germanium-doped AlAs (F-43m) with a dopant concentration of 6.8×10²⁰ atoms/cm³ (3.12% of the arsenic replaced), neutral dopants arranged periodically, fixed undoped r2SCAN cell, without spin-orbit interaction by r²SCAN (remark: not checked against measurements) -> number of free holes per dopant atom 1
cadmium-doped AlSb (F-43m) with a dopant concentration of 2.7×10²⁰ atoms/cm³ (1.56% of the aluminum replaced), non-SOC calculation, ordered array of charge-neutral dopants, undoped r2SCAN+rVV10 cell parameters by LAK on r2SCAN geometries (remark: not checked against measurements) -> number of free holes per dopant atom 1